Calculated properties

Q: What does r2SCAN give for the silver zirconium fluoride Ag2ZrF7 [C2/c]?
A: The average volume per atom is 12.0 Å^3/atom.

Task: estimate the r2SCAN result for intermetallic LuNiSn4 [Cmmm].
Answer: shear modulus of elasticity 36.4 GPa, Young's modulus (Y) 93.8 GPa, Poisson ratio 0.29, density 8.67 g/cm3, bulk modulus under hydrostatic loading 73.9 GPa and universal anisotropy factor A_U 0.19